r²SCAN predicts that Pr2Co14Al3 intermetallic (R-3m) (remark: 4f moments left out) has a net magnetization of 1.1 μ_B/atom. HSE06 predicts that defect chalcopyrite zinc indium telluride has a calculated minimum direct band gap of 1.73 eV and a bandgap calculated with spin–orbit coupling (SOC) of 1.42 eV. Experimentally, it has a smallest direct gap of 1.87 eV (reflectivity) and a band gap of 1.4 eV (indirect, photoconductivity). r²SCAN+U gives Magnéli phase tetravanadium heptoxide a D_calc of 4.69 g/cm^3 and a ΔE vs. competing phases of -1 meV per atom. r²SCAN predicts that the (111) face of rubidium zinc arsenide (Rb2Zn5As4) (Cmcm) has a surface energy per unit area of 0.4 J/m². r²SCAN+U predicts that the (13-1) face of Hg2WO4 (mercurous tungstate) (C2/c) has a surface energy per unit area of 0.3 J/m². r²SCAN+DMFT at 600 K predicts that Ba2Ru3O10 (C2/m) has a relative change in ρ at one-tenth of the assumed scattering rate of 31 % and a κe(600 K) from paramagnetic DMFT of 4.8 W m-1 K-1. r²SCAN predicts that Au2Cd3In (Pmc21) has a D_calc of 11.09 g/cm^3, a ΔE vs. competing phases of 45 meV per atom, an E_coh of 2.26 eV/atom and a total density of states (TDOS) at EF of 0.27 per eV per atom. r²SCANh predicts that jeppeite (K2Ti6O13) (C2/m) (remark: without LO-TO splitting) has an ω_max(Γ) of 938 cm^-1.